Computed values

compound; symmetry; system; theory; remark; result
marcasite-type RuTe2; Pnnm, #58; temperature: 300 K; r2SCAN meta-GGA; -; "50% quantile of the κL-weighted phonon frequency distribution for a 100 nm grain size 98 1/cm; 90% quantile of the κL-weighted phonon frequency distribution for a 100 nm grain size 163 1/cm"
SrB4S7; Pmn21; -; r2SCAN meta-GGA; -; "high-frequency dielectric constant ε∞ 5.92; ε0 − ε∞ 4.83; refractive index 2.43; birefringence 0.036; reflectance R (hν < Eg) 0.174; electronic polarizability 28.8 Å³ per formula unit"
hexagonal K6CoSe4; P63mc, #186; K 2p3/2 core electrons; HSE06 hybrid DFT; -; core-level-to-VBM binding energy difference 291.34 eV
AgAlSnS4; Imma; -; HSE06 + spin-orbit coupling; -; "undoped electrical conductivity over relaxation time along the a axis at 900 K 0.0021 ×10¹⁸ per Ω m s; undoped electrical conductivity over relaxation time along the b axis at 900 K 0.0019 ×10¹⁸ per Ω m s; undoped electrical conductivity over relaxation time along the c axis at 900 K 0.0020 ×10¹⁸ per Ω m s"
La3AlO6; Cmc21; electrons; r²SCAN + spin-orbit coupling; -; "highest power factor normalised by the relaxation time at 300 K 6.7 ×10¹⁰ W/(m K² s); highest power factor normalised by the relaxation time at 600 K 11 ×10¹⁰ W/(m K² s); highest power factor normalised by the relaxation time at 900 K 12 ×10¹⁰ W/(m K² s)"
monoclinic Sn3GeO5; P21, #4; -; r2SCAN meta-GGA; -; "max. thickness-shear k² 5.2 %; largest effective transverse piezoelectric coefficient of a clamped film 0.85 C/m2; maximum energy harvesting figure of merit 1.9 GPa"
orthorhombic Cu2CdSiSe2S2; Fmm2, #42; -; r2SCAN meta-GGA; signs depend on the cell's orientation; "ionic contribution to the clamped EO tensor element r42 -0.55 pm/V; ionic contribution to the clamped EO tensor element r23 -0.23 pm/V; ionic contribution to the clamped EO tensor element r51 1.11 pm/V; ionic contribution to the clamped EO tensor element r33 0.36 pm/V; ionic contribution to the clamped EO tensor element r13 0.71 pm/V"
austinite (CaZn(AsO4)(OH)); -; conduction-band electrons; HSE06 + spin-orbit coupling; -; "highest power factor normalised by the relaxation time at 300 K 2.7 ×10¹⁰ W/(m K² s); highest power factor normalised by the relaxation time at 600 K 7.4 ×10¹⁰ W/(m K² s); highest power factor normalised by the relaxation time at 900 K 13 ×10¹⁰ W/(m K² s)"
trigonal YHfSbO6; P-31c, #163; conduction-band electrons; HSE06 + spin-orbit coupling; -; "absolute Seebeck coefficient S(T = 900 K) at doping level N = 1e+18 cm⁻³ -641 μV/K; absolute Seebeck coefficient S(T = 900 K) at doping level N = 1e+19 cm⁻³ -445 μV/K; absolute Seebeck coefficient S(T = 900 K) at doping level N = 1e+20 cm⁻³ -265 μV/K; absolute Seebeck coefficient S(T = 900 K) at doping level N = 1e+21 cm⁻³ -145 μV/K"
CoS; C2/m; at 300 K; r²SCAN+rVV10; -; "size of cubic forces relative to harmonic forces in per cent for classical thermal motion 23; four-phonon scattering as a percentage of all scattering of heat-carrying phonons 7; Wigner coherence term as a percentage of total κL 1"
hexagonal PaPt3; P63/mmc, #194; -; PBEsol + spin-orbit coupling; -; "Tc assuming an effective Coulomb repulsion μ* of 0.10 0.00 K; Tc assuming an effective Coulomb repulsion μ* of 0.16 0.00 K"
monoclinic Ba3La2(CO3)5F2; C2/m, #12; -; r2SCAN meta-GGA; -; "√⟨u_a²⟩ of C at 298 K 0.087 Å; b-axis RMS displacement of C at 298 K 0.083 Å; 298 K rms displacement ⟨u_c²⟩^(1/2) of carbon atoms 0.092 Å; √⟨u_a²⟩ of O at 298 K 0.106 Å; b-axis RMS displacement of O at 298 K 0.102 Å; 298 K rms displacement ⟨u_c²⟩^(1/2) of oxygen atoms 0.124 Å"